First-principles data

compound & case & method & smallest N-W spacing around the N solute [Å] & Bader charge of the nitrogen solute [e] & Voronoi volume of the N solute [Å³] \\
\hline
N at the Σ13 (510)[001] STGB in bcc W & most energetically favourable site, 1 impurity atom per 0.77 nm² & DFT-r2SCAN & 1.92 & -1.53 & 12.3 \\